r2SCAN on r2SCAN+rVV10 geometries predicts that a C atom (in C12H31GaN3; bonded to 2 H, N and C; C-N 1.47 Å, C-C 1.52 Å; one of 4 alike) of reacted Ga(NEt2)3 (turned into C12H31GaN3 (with H from the slab, on O)) on α-cristobalite SiO2(101) with 4.9 single silanols per nm² (coverage 0.61 per nm²) (remark: other products may be lower) has a Bader charge on C in the ground state of 0.35 e, a Bader charge on core-ionised C, counting the hole's positive charge of -0.77 e, an increase in the adsorbate's Bader electron population with the core hole (an overestimate of the charge transfer) of 0.09 and a CLS_max − CLS_min for C 1s over like atoms (initial state) of 0.39 eV.
RPBE on r2SCAN geometries gives one impact of a neutral 25 eV Ne atom on pristine monoclinic HfO2(-111) (incident along the normal, on a line that passes 0.80 Å from O 1.2 Å below the top and 1.59 Å from Hf 1.2 Å below the top, slab at 0 K) (remark: not checked against measurements; one trajectory, not a mean) a net reaction energy of the Ne impact, relaxed slab with Ne and all ejecta at rest, against the untouched slab and free projectile of 2.88 eV.